With rev-vdW-DF2, we obtain for an ordered monolayer of the alcohol C4H10O (R-OH → RO* + ½ H2, R = butyl) on bare Rh(111) (4.6 molecules per nm², 2 per cell) (remark: this kind of calculation missed its lab check; such tilts were far too large) a mean tilt of the tails from the surface normal of 37.5 degrees.
With rev-vdW-DF2, we obtain for an ordered monolayer of the thiol C18H38S (R-SH → RS* + ½ H2, R = octadecyl) on adsorbate-free Ta(110) surface (5.21 molecules per nm², 2 per cell) (remark: this kind of calculation missed its lab check; such tilts were far too large) a mean tilt of the tails from the surface normal of 28.5 degrees.
Calculations on an ordered monolayer of the sulfonic acid C8H18O3S (R-SO3H → RSO3* + ½ H2, R = octyl) on adsorbate-free Ir(111) surface (4.49 molecules per nm², 2 per cell) with rev-vdW-DF2 (remark: this kind of calculation missed its lab check; such tilts were far too large) yield a mean tilt of the tails from the surface normal of 37.5 degrees.
Calculations on an ordered monolayer of the thiol C10H5F17S (R-SH → RS* + H*, R = 1H,1H,2H,2H-perfluorodecyl, H* on a surface anion) on bare (001) surface of the monoclinic polymorph of ZrO$_2$ (2.48 molecules per nm², 2 per cell) with rev-vdW-DF2 (remark: this kind of calculation missed its lab check; such tilts were far too large; includes a rearrangement of the surface) yield a mean tilt of the tails from the surface normal of 52.5 degrees.
With rev-vdW-DF2, we obtain for an ordered monolayer of C6H6O (R-OH → RO* + H*, R = phenyl, H* on a surface anion) on unfunctionalized GaN(10-10) (2.43 molecules per nm², 2 per cell) (remark: this kind of calculation missed its lab check; such tilts were far too large) a mean tilt of the tails from the surface normal of 66 degrees.
With rev-vdW-DF2, we obtain for an ordered monolayer of the phosphonic acid C6H7O3P (R-PO(OH)2 → RPO3H* + ½ H2, R = phenyl) on adsorbate-free Al(111) surface (4.84 molecules per nm², 2 per cell) (remark: this kind of calculation missed its lab check; such tilts were far too large) a mean tilt of the tails from the surface normal of 15 degrees.
Calculations on an ordered monolayer of the thiol C12H10S (R-SH → RS* + ½ H2, R = biphenyl-4-yl) on adsorbate-free Ni(111) surface (4.81 molecules per nm², 2 per cell) with rev-vdW-DF2 (remark: this kind of calculation missed its lab check; such tilts were far too large) yield a mean tilt of the tails from the surface normal of 16 degrees.